cubic boron nitride (space group F-43m, No. 216), Mn_B, charge -1, spin 5/2, about Td symmetry, nucleus: B with 4 N at 1.56 to 1.57 Å, 4.44 Å from the atom with the most spin, mean of 12 alike by DD-PBE0 on HSE06 geometries -> ¹¹B isotropic HFCC -0.02 MHz, axial part b of the boron-11 hyperfine tensor (where A∥ = a + 2b) 0.28 MHz, nuclear quadrupole coupling constant of ¹¹B 0.07 MHz, spin-up minus spin-down electron count in the atom's Voronoi cell 0.000 electrons
reaction Ni(CH2CHCH2)Cp(g) + 1/3 HCHO(g) → Ni(s) + 5/3 CpH(g) + 1/3 H2O(g) by rev-vdW-DF2 (remark: this method missed its lab check, putting depositions too far uphill) -> reaction energy (electronic) -0.59 eV, reaction Gibbs energy at 200 °C with all gaseous species at partial pressures of 1 bar -1.03 eV, reaction Gibbs energy at 300 °C with all gaseous species at partial pressures of 1 bar -1.11 eV, reaction Gibbs energy at 400 °C with all gaseous species at partial pressures of 1 bar -1.20 eV
HZO (space group Pc, No. 7), Al_Hf–N_O pair, polar orthorhombic phase, Hf and Zr in alternate (001) planes, charge -1, spin 1/2, on the O site with 2 Hf and 1 Zr at a mean 2.11 Å, about C1 symmetry, nucleus: O with 1 Al at 1.99 Å, 1 Hf at 2.01 Å and 1 Zr at 2.14 Å, 2.64 Å from the atom with the most spin by r²SCAN on HSE06 geometries (remark: this charge is never the stable one; in a test radical the isotropic part was over 25% off the all-electron value) -> ¹⁷O isotropic hyperfine coupling constant -9.43 MHz, uniaxial hyperfine constant b of the oxygen-17 nucleus (A∥ = a + 2b) -4.98 MHz
Ar at the coincidence interface of Cu(111) with bcc Ta(110), areal solute density 1/0.78 nm⁻², commensurate 14:10 surface cells, θ = 10.2°, ε(Ta) = 3.1%, -2.7% by RPBE (remark: not checked against measurements; an idealized interface, with no sites tried inside the Ta) -> minimum segregation energy over all sites, relative to a substitutional site in bulk Cu (negative if bound) -0.71 eV
aluminum nitride, Sc_Al–V_Al pair, total magnetic moment 2 μB for q = +1 and 3 μB for q = 0, metastable configuration at q = 0 by HISS (remark: the spin is unsure; may be a broken-symmetry spin state; the pair isn't bound at some charges; such values missed their lab check) -> full width at half maximum of the emission band at 0 K for hole capture at charge 0 0.52 eV
cubic boron phosphide (space group F-43m, No. 216), In substituting for B at the B core of a 30° Shockley partial, Burgers vector 1/6⟨112⟩, line along ⟨110⟩, glide plane (111), core structure: glide set, with its core atoms paired along the line, one defect per 12.8 Å of line by HSE06 on r²SCAN geometries (remark: the same calculation in r2SCAN missed its lab check in Si) -> E_b to the dislocation (q = 0, E_b > 0 attractive) 1.27 eV
As_Al defect near the Al2O3/In0.5Ga0.5As(001) interface with cation termination, 3.2 Å into the amorphous Al2O3 from interface 1, the upper cation-terminated (001) face of In0.5Ga0.5As against Al2O3, at a site bonded to 4 O, Fermi level at the VBM of In0.5Ga0.5As, against grey As and fcc Al by HISS (remark: one site in one model; a hybrid's energy for a metal is a doubtful reference; not checked against measurements) -> ΔH_f (q = +2) 5.91 eV, ΔH_f (q = +1) 7.20 eV
gaseous Ir(chd), name: (1,3-cyclohexadiene)iridium by G0W0@ωB97X-D3(BJ)//ωB97X-D3(BJ) (remark: not checked against measurements) -> electron binding energy of occupied level 13, numbered downward from the highest with degenerate levels taken together 12.9 eV, electron binding energy of occupied level 14, numbered downward from the highest with degenerate levels taken together 14.1 eV, electron binding energy of occupied level 15, numbered downward from the highest with degenerate levels taken together 14.8 eV, electron binding energy of occupied level 16, numbered downward from the highest with degenerate levels taken together 15.7 eV, electron binding energy of occupied level 17, numbered downward from the highest with degenerate levels taken together 16.8 eV, electron binding energy of occupied level 18, numbered downward from the highest with degenerate levels taken together 17.4 eV
W–O bond cleavage in WO2(OH)-OWO2OH (a cluster model of WO3) by F⁻ in aqueous solution, 2 additional explicit water molecules, 1 M etchant, pathway in which the metal first binds the incoming group by r²SCAN-D4/SMD//B3LYP-D4 (remark: this method missed its lab check; the change with temperature is unreliable; the metal has fewer neighbors than in many solids, so may react far more easily than its film; the metal may hold too few waters; ωB97M-V's barriers on metals are below measured ones; forms with a further bridge, which can be much lower, were left out) -> log10 of the reaction rate per bond in 1/s from the Eyring equation at 80 °C with 1 M etchant 8.4
Si2N2O (space group Cmc21), cleavage on the (100) plane, sinoite structure, axes c < b < a, a cut that shares one atomic plane's atoms between the two sides, with O outermost on both sides, reconstructed in a cell of 7.33 × 7.33 Å at 97° by r²SCAN (remark: not checked against measurements; may depend on the slab's thickness; the clean faces are a reconstruction, which may need heat to form; the slab may have begun to change phase, so it may depend on the thickness) -> relaxed W_sep (two-surface total, lowest-energy r2SCAN geometry found) 4.29 J/m²
gallium in place of an ruthenium atom in amorphous Ru50Ti50, site average by RPBE on r²SCAN geometries (remark: the same calculation in r2SCAN missed its lab check; a learned potential made the glass; sites were chosen for an easy hop of the host's atom) -> Q − Q_self for the vacancy hop, with Ru as the self-diffusing atom (barrier difference less binding) -0.18 eV
cubic gallium(III) arsenide (space group F-43m, No. 216), Cu_Ga at the perfect screw dislocation, Burgers vector 1/2⟨110⟩, line along ⟨110⟩, core structure: glide set, reconstructed with a double period, one defect per 16.0 Å of line by HSE06 on r²SCAN geometries (remark: the same calculation in r2SCAN missed its lab check in Si) -> binding energy to the dislocation (positive = attractive) for a mid-gap Fermi level, charge state 0 at the core and -2 in the bulk 0.77 eV, E_b to the dislocation (q = 0, E_b > 0 attractive) 1.53 eV, E_b to the dislocation (q = -1, E_b > 0 attractive) 0.79 eV, E_b to the dislocation (q = -2, E_b > 0 attractive) 0.46 eV
Cu substituting for Al at the NiAl(110)/Ta-terminated WC-type TaN(0001) coincidence interface, substituting for Al 3.2 Å from the interface plane, one solute atom per 1.51 nm², matched at 13:20 surface cells, rotated by 16.1°, TaN strained by 1.5% and -0.6% by r²SCAN (remark: not checked against measurements; an idealized interface, with no sites tried inside the TaN) -> segregation energy relative to a substitutional site in bulk NiAl (negative = favorable segregation) -0.21 eV
Ce-doped ZnO (P63mc, 2.78% of Zn sites substituted, 1.2×10²¹ cm⁻³), neutral dopants in periodic images, cell of undoped host at r2SCAN, C_s, no SOC by r²SCAN (remark: the same calculation in HSE06 missed its lab check; another form is close in energy, and other methods may prefer it) -> electron optical mass parallel to c for the rigid-band host at equal carrier concentration 0.457 m₀, m*_opt ⊥ c (undoped host, rigid bands, same n) 0.477 m₀
OH-terminated amorphous SiO2 (4.1 OH nm⁻²), reaction O-H* + O-GeMe3* → (O)2GeMe2* + CH4 (later ligand exchange; following O-H* + GeMe4 → O-GeMe3* + CH4; the grafted Ge is bonded to one O of the surface), cell area 1.45 nm² by r²SCAN+rVV10 (remark: one patch of a glass that a learned potential made) -> energy of the slab's highest occupied state with respect to vacuum after reaction and desorption of any gaseous byproduct -7.56 eV, lowest unoccupied energy level of the product slab with respect to vacuum, without any gaseous by-product -1.52 eV, change in outward dipole moment per cell from the pre-reaction to the post-reaction surface (any gaseous product removed) 0.01 e Å
hydroxylated monoclinic ZrO2(-111), with 4.5 bridging OH per nm², band of the rock of CH3 bonded to Si (mixed with the antisymmetric Si-C stretch of CH3 bonded to Si; the lower in wavenumber of 2 such; 2 modes per cell) at the reacting site after the step O-H* + SiMe3(NMe2) → O-SiMe3* + HNMe2, 1.3 nm² cell by PBEsol (remark: not checked against measurements; the product may have lower forms; rough, from few k-points) -> total in-plane IR intensity per cell (both components added) 120 km/mol
H-terminated Ge(111) surface, one H atop each top Ge atom, after F substitution of 0.8 H nm⁻², reaction H(surface) + 1/2 F2(g) → F(surface) + 1/2 H2(g), 1.25 nm² supercell by rev-vdW-DF2//r²SCAN+rVV10 (remark: r2SCAN+rVV10 missed its lab check on metals) -> mean reaction energy between zero coverage and this coverage -3.14 eV
wurtzite GaN with Ca on 8.33% of the cation sites and Nb on 4.17% of the cation sites, stress-free, one quasi-random Ga42Ca4Nb2N48 cell, uniform polarization reversal through the layered hexagonal structure by PBEsol (remark: the same calculation in r2SCAN+rVV10 missed its lab check; real films switch at far lower fields) -> intrinsic E_c from the steepest slope of the path (forward) 31.1 MV/cm, homogeneous-switching coercive field from the path's steepest slope, backward 32.1 MV/cm
reaction NiCp(NO)* → Ni(NO)* + (Cp)* on Al-terminated NiAl(100) by RPBE//rev-vdW-DF2 (remark: it probably has a faster way to split; no saddle, and the path may rise further) -> E_max of the proposed path vs. gas-phase reactant -1.90 eV
W vacancy near the amorphous HfO2/monolayer WSe2 interface, 3.2 Å into the 2D WSe2 monolayer from interface 1, 6 Se nearest neighbours by HSE06+D3(BJ) (remark: one site in one model; one charge is only metastable; the defect moves or rebonds away from this site; not converged with the cell's size; this method missed its lab check; includes rebonding) -> vertical trap level above E_V of monolayer WSe2 for charge +3 to +2 0.12 eV, Franck-Condon shift in the final state of the +3 → +2 charge transition 0.24 eV, vertical trap level above E_V of monolayer WSe2 for charge +2 to +3 -0.57 eV, Franck-Condon shift in the final state of the +2 → +3 charge transition 0.44 eV, ΔQ between the relaxed geometries of charge states +3 and +2 11.6 amu^½ Å
amorphous GeSe2, reaction Se-Se + H2 → Se-H + H-Se of one molecule with one Se-Se bond, at one 2.34 Å bond picked as typical, with the attacked Se bonded to 1 Se and 1 Ge, and the leaving Se to 1 Se and 1 Ge at an angle of 102° to the bond by r²SCAN on r²SCAN+rVV10 geometries (remark: not checked against measurements; a learned potential made the glass) -> energy of the unreacted molecule adjacent to the bond vs. the isolated molecule and guest-free glass 0.21 eV
a-In-Zn-O (cation ratio In:Zn = 1:3), O atom (bonded to 1 In and 3 Zn; 3.79 Å from the defect) at an O vacancy (charge 0; the missing O was bonded to 4 Zn; nearest metals Zn at 1.6 Å, Zn at 1.8 Å, Zn at 1.9 Å, Zn at 2.1 Å and Zn at 3.5 Å) by r²SCAN (remark: such values missed their lab check; a learned potential made the glass; the sign means little, as η is near 1) -> ¹⁷O quadrupole coupling C_Q (eQV_zz/h) -2.59 MHz, EFG asymmetry parameter η 0.92
low-density a-InGaZnO4 (ρ = 4.75 g/cm³), Zn atom (neighbours O at 1.94, 1.99, 2.00 and 2.02 Å; nearest metal Zn at 2.83 Å; 3.67 Å from the defect) at an O vacancy (charge +1; the missing O was bonded to 2 In and 1 Zn; nearest metals In at 2.1 Å, Zn at 2.4 Å, Zn at 2.8 Å, Zn at 3.7 Å and Ga at 4.0 Å) by LAK on r²SCAN geometries (remark: a learned potential made the glass; this form is never the stable one in HSE06) -> N_s↑ − N_s↓ in the atom's PAW sphere 0.003 electrons, p component of the local spin magnetization in the PAW sphere 0.002 electrons, d contribution to the atomic spin moment inside the PAW sphere 0.002 electrons
V_Ga + H near the Al2O3/GaN(0001) interface, interface 1 (Al2O3 on Ga-polar GaN(0001)), 3.4 Å into the GaN by r²SCAN (remark: one site in one model; the same calculation in HSE06 missed its lab check) -> (-1/-2) charge transition level above the VBM of GaN 1.34 eV
Si(110) with a monolayer of F (one on each outermost Si atom), etch step (*Si)(*SiF)SiF2 + HCl(g) → (*Si)SiClF2 + *SiHF (HCl breaking the Si-Si chain bond; once the site has reacted with 1 F2), cell area 1.25 nm² by HSE06-D3(BJ)//r²SCAN+rVV10 (remark: its k-points omit Γ, so the gap may be too wide) -> calculated thin-slab energy gap before the reaction step, taking surface states into account 2.45 eV, position of the slab's highest filled level prior to reaction, with the vacuum level set to zero -7.45 eV, slab LUMO energy vs. vacuum before the reaction step -4.99 eV, calculated thin-slab band gap including surface states at the transition state 2.43 eV, calculated electronic band gap of the product-adsorbed thin slab, with surface states included 2.44 eV
amorphous InGaZnO_x (In/Ga/Zn molar ratio 1/4/1), In atom (neighbours O at 2.11, 2.13, 2.16, 2.23, 2.24 and 2.27 Å; nearest metal Ga at 3.03 Å; 5.25 Å from the defect) at an O vacancy (charge +1; the missing O was bonded to 2 Ga and 1 Zn; nearest metals Ga at 1.7 Å, Ga at 2.5 Å, Zn at 2.6 Å, Ga at 2.9 Å and Ga at 3.5 Å) by r²SCAN (remark: not checked against measurements; a learned potential made the glass; it may ionize in a larger cell; this method's Ga and In couplings were 30 to 70% too small in two measured radicals; the isotropic part lacks core polarization; this form is never the stable one in HSE06) -> isotropic hyperfine parameter a for In-115 109 MHz, ¹¹⁵In hyperfine coupling tensor principal component (smallest in magnitude) 107 MHz, A_mid(¹¹⁵In) (hyperfine principal value of intermediate magnitude) 107 MHz, largest-magnitude principal value of the ¹¹⁵In hyperfine tensor 112 MHz
rhombohedral perovskite LAO, Re_Al, at the chemical-potential limit giving the lowest formation energy, Δμ(Re) = 0 eV, Δμ(Al) = -4.56 eV (elemental references) by r²SCAN with HSE06 band edges (remark: not checked against measurements) -> ΔE_f(q = +4) with the Fermi energy at the VBM -7.30 eV, ΔE_f(q = +3) with the Fermi energy at the VBM -5.84 eV, ΔE_f(q = +2) with the Fermi energy at the VBM -3.93 eV, ΔE_f(q = +1) with the Fermi energy at the VBM -1.58 eV, ΔE_f(q = 0) with the Fermi energy at the VBM 2.59 eV, ΔE_f(q = -1) with the Fermi energy at the VBM 7.19 eV
hydroxylated α-phase Al2O3 (1-102) bearing 4.1/nm² terminal OH and 4.1/nm² bridging OH, ordered monolayer of the aminosilane C12H29NSi (O-H* + R-SiMe2(NMe2) → O-SiMe2R* + HNMe2, R = octyl), packing density 2.74 molecules/nm², 2 per supercell by rev-vdW-DF2 (remark: this kind of calculation missed its lab check; such changes were mostly too negative) -> ΔΦ (vacuum level shift, no band bending) 0.18 eV
Mg-doped rutile TiO2 with 1 Mg replacing Ti and 1 O vacancy per 8 formula units, lowest-energy configuration found, (101) film coherently strained to IrO2, space group P1, ideal rutile axes by PBEsol (remark: not checked against measurements; for one orientation of the dopants; the film keeps a shear from its dopants' order) -> a 4.640 Å, lattice parameter b 4.473 Å, lattice parameter c 2.989 Å
α-calcium fluoride, Na_Ca–H_i pair, charge 0, C2v symmetry, local vibrational mode: the 3rd highest of 4, a bend or wag of H across its bonds to F and F by RPBE at r²SCAN's lattice -> harmonic frequency ω 1077 cm⁻¹
gas-phase abstraction Ti(CH3CH(CH3)O)4 + CH3 → Ti(CH3CH(CH3)O)3(CH3C(CH3)O) + CH4 by transition-state theory with Eckart tunneling on PW6B95-D3(BJ)//ωB97X-D3(BJ) (remark: not checked against measurements) -> log₁₀ of the rate coefficient in cm³ molecule⁻¹ s⁻¹ at 100 °C in the high-pressure limit -15.0, log₁₀ of the rate coefficient in cm³ molecule⁻¹ s⁻¹ at 200 °C in the high-pressure limit -14.5, log₁₀ of the rate coefficient in cm³ molecule⁻¹ s⁻¹ at 300 °C in the high-pressure limit -14.2, log₁₀ of the rate coefficient in cm³ molecule⁻¹ s⁻¹ at 400 °C in the high-pressure limit -13.9
5-atom Pt cluster on TiN(111) terminated by a complete NH layer at the positions of the next N layer by r²SCAN+rVV10 (remark: an idealized termination; this method missed its lab check; reactions weren't searched for, so a lower one may exist) -> energy of the surface-bond-breaking configuration relative to the lowest-energy intact configuration -1.02 eV